Q: What does optB88-vdW//rev-vdW-DF2 give for the elementary step *AlF + *H → *Al + *HF over Ru(0001) (remark: this method puts whole depositions too far uphill)?
A: The reaction energy relative to isolated adsorbed species, without coadsorbate interactions is 2.44 eV.

Q: What does HSE06 on r2SCAN geometries give for an O atom (bonded to 2 In and 2 Zn at 1.99 to 2.19 Å) in amorphous In-Zn-O with In:Zn = 1:3 (quenched structure 4, no defects) (remark: such values missed their lab check; a learned potential made the glass)?
A: The ¹⁷O NMR quadrupolar coupling parameter C_Q is 1.65 MHz.

Q: What does r2SCAN+rVV10 give for the reaction Si-CH3 + HF → Si-F + CH4 of one molecule with one Si-CH3 bond in hydrogenated amorphous silicon carbide (SiC:H) with 42% H (modelled as Si40C44H60) (at one 1.86 Å bond picked as typical, with the attacked Si bonded to 4 C, and the leaving C to 3 H and 1 Si at angles of 107°, 113° and 114° to the bond, before the molecule comes) (remark: the glass is a bond-switching model)?
A: The Bader effective charge of the Si being attacked is 2.75 e and the QTAIM charge of the leaving C atom is -0.76 e.

Q: What does LAK on r2SCAN geometries give for an O atom (bonded to 2 Ga and 1 Zn; 3.66 Å from the defect) at an O vacancy holding one H (charge -1; as H on metal; the missing O was bonded to 2 Ga and 1 Zn; nearest metals In at 1.8 Å, Zn at 2.1 Å, Ga at 2.7 Å, In at 3.0 Å and Ga at 3.1 Å) in amorphous phase of In-Ga-Zn-O with 1:1:2 cation stoichiometry (remark: such values missed their lab check; a learned potential made the glass; it may ionize in a larger cell; metals trap two of the electrons, and in HSE06 such forms are almost never as stable as charge +1)?
A: The ¹⁷O NMR quadrupolar coupling parameter C_Q is 4.60 MHz.

Q: What does scalar-relativistic r2SCAN give for the fluorine–chlorine neutral-atom pair in isolation (lowest electronic state located, positive if the negative end points away from Cl)?
A: The dipole at 1.4 Å internuclear separation is -0.14 D and the dipole at 1.5 Å internuclear separation is 0.30 D.

Q: What does r2SCAN ΔSCF on r2SCAN+rVV10 geometries give for an N atom (bonded to H and 2 C) of gaseous imidazole (free molecule)?
A: The N 1s photoelectron peak position on a vacuum-referenced binding-energy scale calibrated with one experimental line is 406.74 eV, the N 1s binding energy shift relative to N bonded to 3 H in gas-phase NH3 is 1.22 eV, the initial-state term of ΔE_B(N 1s) relative to N attached to 3 H in NH3 gas is 2.34 eV and the final-state term of ΔBE(N 1s) vs. gas-phase NH3 (reference N bonded to 3 H) is -1.12 eV.

Task: estimate the r2SCAN+rVV10 result for Cr/1H-WS2 monolayer with one upper-face S monovacancy (one Cr atom, no substrate) (adsorption minimum, atom coming from beneath the sheet) (remark: this method missed its lab check).
Answer: vertical displacement from the sheet midplane, upward positive -3.05 angstrom

Task: estimate the r2SCAN ΔSCF on r2SCAN+rVV10 geometries result for an O atom (in C3H6O; bonded to C, and to Si of the surface) of reacted acetone (inserted into a surface Si-Si bond) on Cl-terminated Si(100)-(2×1) (one Cl per dimer atom) (surface coverage 0.85 nm⁻²) (remark: not checked against measurements; other products may be lower).
Answer: core-level O 1s binding-energy shift (relative to O bonded to C in gaseous acetone) -0.67 eV, initial-state part of the O 1s shift (relative to O bonded to C in gaseous acetone) 1.96 eV and final-state (screening) part of the O 1s shift (relative to O bonded to C in gaseous acetone) -2.63 eV

Q: What does scalar-relativistic LDA give for the silicon–tin neutral-atom pair in isolation (lowest-lying state found, measured from the free-atom dissociation limit) (remark: not checked against measurements)?
A: The energy relative to the separated atoms at R = 2.2 Å is -3.197 eV.

Task: estimate the r2SCAN result for an O atom (bonded to 4 In; 3.11 Å from the defect) at interstitial H (charge -1; as a hydroxyl; nearest metals In at 2.7 Å, In at 2.7 Å, In at 2.8 Å, In at 3.0 Å and In at 3.1 Å) in amorphous In2O3 (remark: such values missed their lab check; a learned potential made the glass; it may ionize in a larger cell; metals trap two of the electrons, and in HSE06 such forms are almost never as stable as charge +1).
Answer: ¹⁷O NMR quadrupolar coupling parameter C_Q -2.09 MHz and η (EFG) 0.41

Task: estimate the harmonic transition-state theory on r2SCAN+rVV10//rev-vdW-DF2 result for the reaction AlH3(N(CH3)3)* → AlH3* + N(CH3)3* on Al-terminated Al3Ta(110) (remark: the same calculation in rev-vdW-DF2 missed its lab check on barriers).
Answer: log10 k_f(200 °C) in s⁻¹ 6.0, log10 k_f(300 °C) in s⁻¹ 7.3, log10 k_f(400 °C) in s⁻¹ 8.1, log10(k_rev/s⁻¹) at 300 °C, per site at unit coverages 5.3 and log10 of the reaction probability per gas-surface collision at 300 °C 0.0

Task: estimate the PBEsol on HSE06 geometries result for the model's 2 O atoms bonded to two Hf, one Si and one Zr in the amorphous Hf0.5Zr0.5O2 in a stack of Hf0.5Zr0.5O2/SiO2/Si(001) (remark: atoms' shifts narrowly missed their lab check; one small model of the interface; includes this model's interface dipole).
Answer: mean initial-state O 1s binding energy relative to its average within the amorphous SiO2 film on the top face of the channel 0.55 eV, minimum initial-state O 1s BE shift vs. the mean BE inside a-SiO2 on the channel's top face 0.53 eV and maximum initial-state (IS) O 1s core-level binding-energy shift, with zero at the mean line inside the a-SiO2 film on the top surface of the channel 0.57 eV

Task: estimate the PBE0-D3(BJ)//ωB97X-D3(BJ) result for the gas-phase dissociative ionization e⁻ + InF3(OMe2) → InF2(OMe2) + F⁺ + 2 e⁻ (remark: not checked against measurements).
Answer: reaction threshold energy from thermochemistry at 0 K 21.98 eV

Task: estimate the r2SCAN result for Si occupying Al sites at a symmetric tilt boundary in CsCl-type NiAl (Σ = 5, boundary plane (310), tilt axis [001]) (boundary loaded with 1.29 solute atoms per nm²).
Answer: shortest Si–Ni interatomic distance 2.31 angstrom, shortest Si–Al interatomic distance 2.50 angstrom and solute-induced expansion normal to the boundary (relative to the clean boundary) -0.03 angstrom

Task: estimate the r2SCAN result for the S-O pair (S_C–O_C) in 4H-SiC (4H polytype, charge +1, C1 symmetry, atom: the defect's O, with 3 Si as neighbours) (remark: a nearby empty level may soften the modes too much; may depend on the cell's size and k-points).
Answer: Einstein frequency along the stiffest axis (all other atoms fixed) 527 cm-1, ν̃_E (intermediate-stiffness axis, all other atoms fixed) 474 cm-1 and Einstein wavenumber along the softest principal axis (all other atoms fixed) 336 cm-1

Task: estimate the r2SCAN with semicore states result for a Zn atom (bonded to 4 O at 1.93 to 2.03 Å) in amorphous phase of In-Ga-Zn-O with 1:3:6 cation stoichiometry (quenched structure 2, no defects) (remark: such values missed their lab check; a learned potential made the glass; the sign means little, as η is near 1).
Answer: C_Q (e²qQ/h) of ⁶⁷Zn -15.6 MHz

Task: estimate the HSEsol result for the Sn-Li pair (Sn_Ga–Li_Zn) in ZnGaInO4 in P2/m, #10 (ordered cation sublattice, most stable configuration taken separately for each charge state) (remark: the pair may not be bound; one charge would lose its carrier to a band; not checked against measurements).
Answer: (+2/+1) thermodynamic transition level above the valence band edge -0.08 eV, shift per unit pressure of the (+2/+1) defect level measured from the valence band edge, E_T − E_V -26 meV/GPa and pressure coefficient of the (+2/+1) transition level relative to the conduction band, as depth below the CBM 49 meV/GPa

Task: estimate the PBE0-D3(BJ)/SMD//B3LYP-D4 result for the aqueous cleavage of the Ga-Sb bond of GaCl2(H2O)-SbH2 (a cluster model of GaSb) by acid hydrolysis with H3O⁺ (3 further explicit waters, etchant at 1 mol/L, hydrolysis) (remark: this method missed its lab check; the change with temperature is unreliable; the metal has fewer neighbors than in many solids, so may react far more easily than its film; the metal may hold too few waters; ωB97M-V's barriers on metals are below measured ones).
Answer: decadic logarithm of the Eyring–Polanyi rate per bond in s⁻¹ at 80 °C with etchant at 1 mol dm⁻³ -0.3 and decadic logarithm of the Eyring–Polanyi rate per bond in s⁻¹ at 160 °C with etchant at 1 mol dm⁻³ 0.3

Q: What does PBE0-D3(BJ)/SMD//B3LYP-D4 with 12 explicit outer waters give for the acid ionization of [Y(NH3)(H2O)7]³⁺ in water to H⁺ and the conjugate base [Y(NH3)(OH)(H2O)6]²⁺ (remark: the same calculation in ωB97M-V/SMD missed its lab check; the method's mean absolute error on like measurements is 2.2 log units)?
A: The acid ionization constant (pK_a) at 25 °C is 4.4.

Q: What does r2SCAN+rVV10 give for the reaction GeH4(g) → GeH3* + H* (dissociative adsorption) at the two atoms of one dimer (bare Si and bare Si) on bare Si0.75Ge0.25(001)-2×1 surface, epitaxially strained to silicon (−1.0%) (2.36 nm² surface cell) (remark: one random arrangement of the alloy)?
A: The difference in zero-point energy between the transition state and the adsorbed state is -0.03 eV, the zero-point energy correction to the transition-state energy relative to the separated reactants is 0.00 eV, the change in zero-point energy on adsorption, before reaction is 0.03 eV and the zero-point energy correction to the reaction energy from the separated reactants to the product is 0.06 eV.

Q: What does rev-vdW-DF2 on r2SCAN+rVV10 geometries give for the reaction Si-O + H2S → Si-SH + H-O of one molecule with one Si-O bond in methylated silica glass (SiCOH) with three Si atoms for every two methyl groups (simulation cell Si27C18O45H54) (representative scissile bond of 1.62 Å, attacked Si center bearing 3 O and 1 C, departing O 2-fold coordinated by Si with a bond angle of 150°) (remark: barely checked against measurements; the glass is a bond-switching model; probably about 0.2 eV too low, to judge by coupled cluster on molecules)?
A: The relative TS energy ΔE_TS (w.r.t. the gas-phase reactant and guest-free glass) is 1.79 eV and the barrier height from the molecule's lowest-energy configuration adjacent to the bond is 2.08 eV.

Q: What does harmonic transition-state theory on r2SCAN+rVV10//rev-vdW-DF2 give for the reaction Ni(iPr-dad)* → Ni* + iPr-dad* on Si-terminated NiSi2(111) (iPr-dad: 1,4-diisopropyl-1,4-diazabutadiene) (remark: the same calculation in rev-vdW-DF2 missed its lab check on barriers; the saddle has no imaginary mode on a rigid slab; the barrier may be too low, as DFT didn't follow the whole path)?
A: The log10 k_f(200 °C) in s⁻¹ is 4.5, the log10 k_f(300 °C) in s⁻¹ is 5.9, the log10 k_f(400 °C) in s⁻¹ is 6.9 and the log10(k_rev/s⁻¹) at 300 °C, per site at unit coverages is 2.6.

Q: What does optB88-vdW//rev-vdW-DF2 give for the reaction Ir(C2H4)2* → Ir(C2H4)* + C2H4* on Al/Ir-terminated IrAl(110) (remark: this method puts whole depositions too far uphill)?
A: The reaction energy relative to isolated adsorbed species, without coadsorbate interactions is -0.05 eV.

Task: estimate the PBEsol on rescaled r2SCAN geometries result for a suspended 0.95 nm diameter [110]-oriented nanowire of AlPt in P213, #198 (34 atoms per unit cell, composition Al17Pt17) (remark: partly reconstructed from the ideal cut).
Answer: DOS at E_F 0.251 states/(eV atom)

Q: What does HSE06 (relaxed in HSE06) give for oxygen vacancy in amorphous indium–gallium oxide (In:Ga atomic ratio 3:1) (sample-averaged) (remark: a learned potential made the glass; not checked against measurements)?
A: The activation energy for long-range migration out of the deepest trap site, charge +2 is 1.45 eV.

Task: estimate the r2SCAN+rVV10 result for the reaction Si* + Hacnac(g) → Si(acnac)* + H* (on O) (acnac = 4-iminopent-2-en-2-olate) at a top Si atom (originally bonded to 4 O) on a-SiO2 with 1.4 free OH/nm² (1.45 nm² surface cell) (remark: not checked against measurements; a state may be metastable; one patch of a glass that a learned potential made; the site is in a strained three-membered ring; the surface is metastable, as it has a lower form).
Answer: reaction energy of the ligand's uptake -2.02 eV

Task: estimate the rev-vdW-DF2//r2SCAN+rVV10 result for the reaction MoF6 → MoF5* + F* at a full inhibitor layer of bis(dimethylamino)dimethylsilane (bound by SiMe2(NMe2)2 → SiC4H12N* + C2H6N*; 1.1 per nm²) on clean TiN (100) facet (1.78 nm² supercell) (remark: not checked against measurements; from a constrained structure, not a true saddle; its electronic state is in doubt).
Answer: E_TS relative to the separated reactants -3.54 eV, E_a from the adsorbed state 0.57 eV and shift of the transition-state energy by the inhibitor, inhibited less uninhibited surface, each at its best site 0.08 eV

Task: estimate the r2SCAN + Landauer transport result for the Σ3 (112)[1-10] symmetric tilt grain boundary in fluorite CoSi2 (remark: this method missed its lab check on pure metals' clean boundaries).
Answer: RA product 1.73 fΩ m², R̄ 58.4 % and area-normalised Landauer conductance, G/A 0.3371 ×10¹⁵ S/m²

Task: estimate the rev-vdW-DF2 result for the reaction MoOCl4(g) + 2 SiCl4(g) + 7 H2(g) → MoSi2(s) + 12 HCl(g) + H2O(g) (remark: this method missed its lab check, putting depositions too far uphill).
Answer: ZPE-uncorrected reaction energy (electronic energies only) 5.30 eV, Gibbs free energy of reaction at 200 °C and 1 bar partial pressure of each gas 3.11 eV, Gibbs free energy of reaction at 300 °C and 1 bar partial pressure of each gas 2.62 eV and Gibbs free energy of reaction at 400 °C and 1 bar partial pressure of each gas 2.13 eV

Q: What does ωB97M(2)//PBE0-D3(BJ) give for the gas-phase reaction WCl5 + H2O → WCl4(OH) + HCl (remark: not checked against measurements; spin-orbit coupling is treated only roughly)?
A: The heat of reaction at 298 K (ΔH, negative if exothermic) is -11.8 kJ mol⁻¹.

Task: estimate the HSE06 result for Ti on Hf's site next to a vacancy of O in monoclinic HfO2 in P21/c (charge 0, spin 1, on the O site with 3 Hf at a mean 2.08 Å, about C1 symmetry, nucleus: O with 4 Hf at 2.10 to 2.30 Å, 6.01 Å from the atom with the most spin).
Answer: principal component of A(¹⁷O) with the smallest absolute value -5.03 MHz, ¹⁷O principal hyperfine coupling constant (middle by magnitude) -5.04 MHz, ¹⁷O principal hyperfine coupling constant (largest in magnitude) -6.80 MHz and core-polarization contribution to the ¹⁷O isotropic hyperfine coupling constant 0.34 MHz

Task: estimate the ωB97M-V//ωB97X-D3(BJ) result for the gas-phase dissociation ZrCl3(NH2) → ZrCl2(NH2) + Cl (remark: not checked against measurements).
Answer: BDE at 0 K 4.95 eV